Calculated properties

According to DFT-HSE06, rhombohedral RbNaLiAsCl<sub>6</sub> (space group R3) has a density of 2.262 g/cm³, a mean distance to the nearest neighbour of 2.610 Å, a lattice constant a of 6.613 Å, a lattice constant c of 23.43 Å, a mean distance from Li to its 6 nearest neighbours of 2.619 Å and a mean distance from Na to its 6 nearest neighbours of 2.769 Å.